Compound  Space group  Case  Method  Computed band gap with SOC [eV]  Computed Eg (direct) [eV]  Computed Eg bowing factor [eV]
Bi2S2.688Se0.312  #62  random mixed crystal  HSE06  1.44  1.97  0.49